Computed values

At the HSE06 level, Ca3Sc4O9 (R-3) shows a lowest zone-centre optic mode frequency (negative when imaginary) of -218.6 cm-1.
According to PBEsol, chalcopyrite copper indium sulfide (I-42d) has a lowest zone-centre optic mode frequency (negative when imaginary) of 72.39 cm-1.
At the r2SCAN level, SrAl2Se4 (Cccm) shows a lowest zone-centre optic mode frequency (negative when imaginary) of 48.57 cm-1, an average lattice thermal conductivity at 300 K of 2.434 W m⁻¹ K⁻¹ and an average κL at 300 K (isotopically pure) of 2.471 W m⁻¹ K⁻¹.
According to PBEsol, GaAl3As3Bi (R3m) has a lowest zone-centre optic mode frequency (negative when imaginary) of 57.92 cm-1, an average lattice thermal conductivity at 300 K of 19.26 W m⁻¹ K⁻¹, a phonon thermal conductivity κph in the plane normal to c at 300 K of 18.96 W m⁻¹ K⁻¹, a κL along the c axis at 300 K of 19.86 W m⁻¹ K⁻¹ and an average κL at 300 K (isotopically pure) of 19.35 W m⁻¹ K⁻¹.
According to EAM (force field), Zr6WPt (I4/mmm) (P = 4.5 GPa) (remark: doubtful: it relaxed to a cell whose proportions differ from the given one's by over 8%) has a lowest zone-centre optic mode frequency (negative when imaginary) of 51.37 cm-1.
At the PET-MAD-S 1.6 (machine-learned potential) level, Ag2CdGeSe2Te2 (Fmm2) shows a lowest zone-centre optic mode frequency (negative when imaginary) of 26.20 cm-1, an average lattice thermal conductivity at 300 K of 0.818 W m⁻¹ K⁻¹ and an average κL at 300 K (isotopically pure) of 0.821 W m⁻¹ K⁻¹.
According to PBEsol, MgCa2F6 (P-31m) ([0001] axis strained uniaxially by -1.5%) has a lowest zone-centre optic mode frequency (negative when imaginary) of -69.33 cm-1, an average electronic part of the relative permittivity of 2.191, a mean long-wavelength refractive index of 1.480 and a Δn (ne − no) of -0.047.
According to PET-OMat-S (machine-learned potential), Sc3InN4 (I4/mmm) (P = 4.5 GPa) has a lowest zone-centre optic mode frequency (negative when imaginary) of 175.2 cm-1, an average lattice thermal conductivity at 300 K of 16.92 W m⁻¹ K⁻¹, a phonon thermal conductivity κph in the plane normal to c at 300 K of 17.80 W m⁻¹ K⁻¹, a κL along the c axis at 300 K of 15.16 W m⁻¹ K⁻¹ and an average κL at 300 K (isotopically pure) of 16.93 W m⁻¹ K⁻¹.
At the HSE06 level, PbSnO3 (Cmcm) shows a lowest zone-centre optic mode frequency (negative when imaginary) of 51.29 cm-1.
At the HSE06 level, Ti2NbN3 (Immm) shows a lowest zone-centre optic mode frequency (negative when imaginary) of -63.55 cm-1.
According to PBEsol, RuCoNiAl3 (P4mm) has a lowest zone-centre optic mode frequency (negative when imaginary) of 140.1 cm-1.
According to r2SCAN, Ti3Mo2Ni (P4/mmm) has a lowest zone-centre optic mode frequency (negative when imaginary) of 73.57 cm-1.
According to PET-OMAD-S+D3(BJ) (machine-learned potential), TlMgGaI2Br4 (C2) has a lowest zone-centre optic mode frequency (negative when imaginary) of 26.67 cm-1.
At the LDA level, AgBiOSe (P4/nmm) shows a lowest zone-centre optic mode frequency (negative when imaginary) of 41.48 cm-1.
At the r2SCAN level, chalcopyrite copper gallium diselenide (ε = +1.6% along [100], all other strain components zero) shows a lowest zone-centre optic mode frequency (negative when imaginary) of 65.82 cm-1.
At the PET-OMat-S (machine-learned potential) level, HfNiCuIn (F-43m) (-2% biaxial strain parallel to (001)) shows a lowest zone-centre optic mode frequency (negative when imaginary) of 127.9 cm-1.
At the PBEsol level, GaB2P3 (P3m1) (+0.8% biaxial strain parallel to (0001)) shows a lowest zone-centre optic mode frequency (negative when imaginary) of 103.5 cm-1.
At the PBEsol level, Sr2HfSe4 (I4/mmm) shows a lowest zone-centre optic mode frequency (negative when imaginary) of -51.99 cm-1.
At the LDA level, In2S3 (indium sulfide) (C2/m) shows a lowest zone-centre optic mode frequency (negative when imaginary) of -31.96 cm-1.
At the SevenNet-0 (machine-learned potential) level, spinel Fe2PbO4 (remark: not the ground state) shows a lowest zone-centre optic mode frequency (negative when imaginary) of 78.40 cm-1.
At the PBEsol level, La4N2O3 (C2/m) shows a lowest zone-centre optic mode frequency (negative when imaginary) of 67.39 cm-1, an average electronic part of the relative permittivity of 5.854, an average lattice thermal conductivity at 300 K of 3.149 W m⁻¹ K⁻¹, an average κL at 300 K (isotopically pure) of 3.150 W m⁻¹ K⁻¹ and a mean long-wavelength refractive index of 2.420.
At the HSE06 level, VWAl (Cmcm) shows a lowest zone-centre optic mode frequency (negative when imaginary) of 81.67 cm-1.
According to r2SCAN, Cd3ZnTe3S (Pmm2) (ε = +2% along [001], all other strain components zero) has a lowest zone-centre optic mode frequency (negative when imaginary) of 32.89 cm-1.
According to r2SCAN, Ta2Li (P2_1/m) has a lowest zone-centre optic mode frequency (negative when imaginary) of 54.45 cm-1.